{"formula": "rutile TiO2", "sg": "P42/mnm", "case": "Ce on Ti's site", "xc": "r2SCAN with HSE06 band edges", "remark": "a further charge may be stable; not checked against measurements", "only thermodynamically stable charge state [e]": 0.00}